Simulation summary

Task: estimate the r2SCAN result for the point defect Ag$_{i}$ in α-quartz SiO$_{2}$ (P3$_{2}$21) (global-minimum configuration found for each charge state) (remark: a doubtful state; not checked against measurements).
Answer: lowest principal value of the force dipole tensor at defect charge q = -1, Fermi level at the top of the valence band (positive when it dilates the crystal) 6.6 eV, middle principal elastic dipole moment at charge -1, Fermi level at VBM (sign convention: positive expands the crystal) 8.5 eV and largest principal value of the elastic dipole tensor in charge state -1 with the Fermi level at the VBM (positive for lattice expansion) 16.9 eV

Q: What does r2SCAN give for the point defect Hg$_{Zr}$ in monoclinic ZrO$_{2}$ (charge state -2)?
A: The mean QTAIM charge q(O) of 2 atoms 2.2 Å from the centre of the defect is -1.23 e, the O Bader charge (one atom, 2.3 Å from the defect center) is -1.29 e, the mean QTAIM charge q(O) of 2 atoms 2.4 Å from the centre of the defect is -1.27 e, the mean QTAIM charge q(O) of 2 atoms 2.5 Å from the centre of the defect is -1.32 e, the mean QTAIM charge q(Zr) of 3 atoms 3.4 Å from the centre of the defect is 2.65 e and the mean QTAIM charge q(Zr) of 4 atoms 3.5 Å from the centre of the defect is 2.65 e.

Q: What does ωB97M-V//ωB97X-D3(BJ) give for the reaction InF$_{2}$Br⁺(g) → InFBr⁺(g) + F(g) (remark: not checked against measurements)?
A: The dissociation energy at 0 K is 1.77 eV.

Q: What does r2SCAN give for V_N near the Si$_{4}$O$_{5}$N$_{2}$/Si(001) interface (0.6 Å into the Si from interface 1, at a site bonded to 3 Si, Fermi level at the VBM of Si, against N2 molecules) (remark: one site in one model; the carrier is trapped on other atoms nearby; not checked against measurements)?
A: The E$_{form}$(q = 0) is 2.94 eV.

Q: What does PBE0-D3(BJ)/SMD//B3LYP-D4 give for the aqueous cleavage of the Si-O bond of SiH-O at a corner of the cage Si4O6, whose other corners bear H (a cluster model of hydrogen silsesquioxane) by H3PO4 (3 further explicit waters, etchant at 1 mol/L, associative path) (remark: this method missed its lab check; the change with temperature is unreliable)?
A: The log10(k$_{Eyring}$/s⁻¹) per bond at 80 °C with 1 mol/L etchant is 5.6 and the log10(k$_{Eyring}$/s⁻¹) per bond at 160 °C with 1 mol/L etchant is 5.0.

Task: estimate the transition-state theory on r2SCAN+rVV10 result for the reaction [C2H5O]* + MoO2Cl2 → Cl* + [C2H5O]MoO2Cl* at a full inhibitor layer of ethanol (bound by EtOH → C2H5O* + ½ H2; 5.9 per nm²) on bare Mo(110) (1.54 nm² cell, gas at 10 Pa) (remark: not checked against measurements; from a constrained structure, not a true saddle; the adsorbed precursor is ionized, so this holds only at about one per cell; the top may be a constrained point on the way into the layer; with estimated vibrations).
Answer: log10 of the pre-exponential factor for the reaction from the adsorbed state in s⁻¹ at 400 °C 12.2 and log10 k$_{fwd}$ (k$_{fwd}$ in s⁻¹, adsorbed reactant) at 400 °C 8.0

Q: What does LDA on rescaled PBEsol geometries give for the (354) facet of Cu (Fm-3m) (miscut from (111), without reconstruction) (remark: not checked against measurements)?
A: The E$_{vac}$ − E$_{F}$ is 4.96 eV.
Measurements on Cu (Fm-3m) find a work function of 4.48 eV (clean surface).

Task: estimate the r2SCAN+rVV10 result for one H2 molecule in non-crystalline SiCN hydrogenated to 21 at.% H (cell formula Si$_{46}$N$_{32}$C$_{26}$H$_{28}$) (lowest-energy site in one cell, centered 2.42 Å from the nearest atom of the pristine glass, shortest H–H contact 2.38 Å) (remark: not checked against measurements; the glass is a bond-switching model; for the intact gas, which may also react with the glass).
Answer: solution energy E$_{sol}$ (gas-phase reference, negative = bound) -0.15 eV and ZPE correction to the solution energy 0.05 eV

Q: What does r2SCAN give for wurtzite GaN containing 41.7 at.% lutetium relative to total cations (zero pressure, one Ga$_{28}$Lu$_{20}$N$_{48}$ SQS) (remark: not checked against measurements)?
A: The lattice parameter a is 3.412 Å and the unit-cell parameter c is 5.304 Å.

Task: estimate the r2SCAN with semicore states result for an O atom (bonded to 2 In and 1 Ga at 1.82 to 2.16 Å) in amorphous InGaZnO$_{4}$ with a low mass density of 4.75 g cm⁻³ (pristine, quenched model 7) (remark: such values missed their lab check; a learned potential made the glass).
Answer: C_Q(¹⁷O) 4.91 MHz

Task: estimate the optB88-vdW//rev-vdW-DF2 result for Rh(CH$_{3}$C(O)CHC(CH$_{2}$)O)(C$_{2}$H$_{4}$)$_{2}$ adsorbed on a (111)-oriented rhodium substrate (remark: the same calculation in rev-vdW-DF2 missed its lab check).
Answer: formation energy relative to Rh(s), CH$_{4}$(g), H$_{2}$O(g) and H$_{2}$(g) 7.59 eV

Task: estimate the a collision-limit estimate on ωB97M-V//PBE0-D3(BJ) result for the gas-phase reaction AsH2Br → AsH2 + Br (remark: not checked against measurements).
Answer: log10 k$_{∞}$ (s⁻¹), upper bound, 200 °C -11.0, log10 k$_{∞}$ (s⁻¹), upper bound, 300 °C -6.3 and log10 k$_{∞}$ (s⁻¹), upper bound, 400 °C -3.0

Q: What does rev-vdW-DF2 give for F/Pd(100) (1.6 × 10¹⁴ F atoms/cm², lowest-energy position)?
A: The maximum displacement of the host atoms is 0.10 Å and the host strain energy E$_{strain}$ is 0.05 eV.

Q: What does r2SCAN+rVV10 give for the band of the bend of OH bonded to two Hf (the 2nd highest in wavenumber of 3 such; one mode per cell) at the reacting site after the step O-H* + SiMe3(NMe2) → O-SiMe3* + HNMe2 on HfO$_{2}$(001) (monoclinic, hydroxylated, 7.6 bridging OH/nm²) (1.1 nm² supercell) (remark: such values missed their lab check in r2SCAN+rVV10; the product may have lower forms)?
A: The harmonic frequency is 1124 1/cm and the harmonic frequency of the deuterated isotopologue (D replacing H) is 811 1/cm.

Q: What does HSE06 (partly with r2SCAN force constants) + T-matrix and Boltzmann transport give for the point defect Au$_{Al}$ in 2H-AlN (direction-averaged, q = -2, n$_{def}$ = 1e20 cm⁻³, carrier-phonon scattering not included) (remark: the same calculation in r2SCAN missed its lab check on dopants that give free carriers; may not be converged in the phonon mesh; from a small supercell, whose images affect the defect strongly)?
A: The lattice thermal conductivity at 300 K with defect scattering from the mass difference only is 119 W/m-K.

Task: estimate the r2SCAN result for a Zn atom (bonded to 4 O at 1.94 to 2.02 Å) (the 3rd highest in coupling of 3 such) in a-Ga-Zn-O (cation ratio Ga:Zn = 1:2) (pristine, quenched model 2) (remark: such values missed their lab check; a learned potential made the glass).
Answer: ⁶⁷Zn quadrupolar coupling constant C_Q -18.5 MHz and EFG tensor asymmetry 0.42